First-principles data

Q: What does r²SCAN+rVV10 give for the reaction Ru(tmm)(CO)3 → C7H5O3Ru* + H* (by C-H scission; Ru(tmm)(CO)3 = tricarbonyl(trimethylenemethane)ruthenium) at a full inhibitor layer of ethanol (bound by EtOH → C2H5O* + ½ H2; 5.9 per nm²) on clean (110) surface of molybdenum (1.54 nm² of surface per supercell) (remark: an unconfirmed saddle; the inhibitors move aside, over an unknown barrier)?
A: The reacting C-H distance at the transition state is 1.58 Å, the reacting H-Mo distance at the transition state is 1.78 Å and the reacting C-Mo distance at the transition state is 2.31 Å.

Q: What does r²SCAN+rVV10 give for the reaction CoCp(CO)2 → C7H4CoO2* + H* (by C-H scission; CoCp(CO)2 = dicarbonyl(cyclopentadienyl)cobalt) at a full inhibitor layer of (dimethylamino)trimethylsilane (bound by SiMe3(NMe2) → SiC5H14N* + ½ H2; 1.9 per nm²) on bare Ru(0001) (1.57 nm² cell) (remark: the inhibitors move aside, over an unknown barrier)?
A: The reacting C-H distance at the transition state is 1.48 Å, the reacting H-Ru distance at the transition state is 1.69 Å and the reacting C-Ru distance at the transition state is 2.15 Å.

Q: What does r²SCAN+rVV10 give for the reaction Hf(NMe2)4 → C8H23HfN4* + H* (by C-H scission; Hf(NMe2)4 = tetrakis(dimethylamido)hafnium) at a full inhibitor layer of hexamethyldisilazane (bound by SiMe3(NHSiMe3) → Si2C6H18N* + ½ H2; 2.0 per nm²) on clean (110) surface of tungsten (1.48 nm² of surface per supercell) (remark: an unconfirmed saddle; the inhibitors move aside, over an unknown barrier)?
A: The reacting C-H distance at the transition state is 1.82 Å, the reacting H-W distance at the transition state is 2.21 Å and the reacting C-W distance at the transition state is 3.10 Å.

Task: estimate the r²SCAN+rVV10 result for the reaction HfCp(NMe2)3 → C11H22HfN3* + H* (by C-H scission; HfCp(NMe2)3 = (cyclopentadienyl)tris(dimethylamido)hafnium) at a full inhibitor layer of ethanethiol (bound by EtSH → C2H5S* + ½ H2; 6.1 per nm²), less one molecule per cell, on clean (111) surface of copper (1.48 nm² of surface per supercell) (remark: the inhibitors move aside, over an unknown barrier).
Answer: reacting C-H distance at the transition state 1.93 Å, reacting H-Cu distance at the transition state 1.91 Å and reacting C-Cu distance at the transition state 3.31 Å

Q: What does r²SCAN+rVV10 give for the reaction Ru(EtCp)2 → C14H17Ru* + H* (by C-H scission, on the surface's metal atoms; Ru(EtCp)2 = bis(ethylcyclopentadienyl)ruthenium) at a full inhibitor layer of N,N-dimethylaniline (bound by PhNMe2 → C8H10N* + ½ H2; 2.2 per nm²), less one molecule per cell, on bare TiN(100) (1.78 nm² cell) (remark: an unconfirmed saddle; its electronic state is in doubt)?
A: The reacting C-H distance at the transition state is 1.68 Å, the reacting H-Ti distance at the transition state is 1.82 Å and the reacting C-Ti distance at the transition state is 2.25 Å.

Task: estimate the r²SCAN+rVV10 result for the reaction Ru(tmm)(CO)3 → C7H5O3Ru* + H* (by C-H scission; Ru(tmm)(CO)3 = tricarbonyl(trimethylenemethane)ruthenium) at a full inhibitor layer of butanethiol (bound by BuSH → C4H9S* + ½ H2; 5.4 per nm²), less one molecule per cell, on bare Pt(111) (1.67 nm² cell) (remark: an unconfirmed saddle).
Answer: reacting C-H distance at the transition state 1.61 Å, reacting H-Pt distance at the transition state 1.71 Å and reacting C-Pt distance at the transition state 2.05 Å

Q: What does r²SCAN+rVV10 give for the reaction Ru(tmm)(CO)3 → C7H5O3Ru* + H* (by C-H scission; Ru(tmm)(CO)3 = tricarbonyl(trimethylenemethane)ruthenium) at a full inhibitor layer of aniline (bound by aniline → C6H6N* + ½ H2; 2.0 per nm²) on bare Co(0001) (1.47 nm² cell) (remark: the inhibitors move aside, over an unknown barrier)?
A: The reacting C-H distance at the transition state is 1.65 Å, the reacting H-Co distance at the transition state is 1.49 Å and the reacting C-Co distance at the transition state is 1.94 Å.